According to HSE06, V2CrGaO6 (R3, no. 146) (remark: doubtful) has a calculated width of the largest electronic gap close to EF of 2.539 eV.
At the MS0 level, Sn substituting for Ge (site 1 of 2) in γ-GeSe (P63mc) (1 in 16) (remark: doubtful: it includes the strain energy of another functional's geometry) shows a substitution energy E_sub of -0.14 eV.
At the PET-MAD-S 1.6 (machine-learned potential) level, Sn2GeN4 (Imma, no. 74) shows a bulk modulus of 194 GPa.
According to r2SCAN+D4, NiAs-type AlP (P6_3/mmc, no. 194) has a DOS near EF (about ±0.4 eV) of 0.154 states/eV per atom.
At the LDA level, PtPd4Se8 (R-3m, no. 166) shows a DOS near EF (about ±0.4 eV) of 0.447 states/eV per atom.
According to LDA, Cs incorporated on the Ba sublattice in Li2BaCaP2 (P-3m1, no. 164) (1 in 4) (remark: doubtful: it includes the strain energy of another functional's geometry) has a substitution energy E_sub of 2.33 eV.
According to HSE06, the Sr2ZnNAs(100) surface (P2_1/m, no. 11) (6.5 Å film) has an electron affinity (EA) of 1.61 eV.
At the r2SCAN level, CoNiCu3 (Cm, no. 8) shows a bulk modulus of 182 GPa.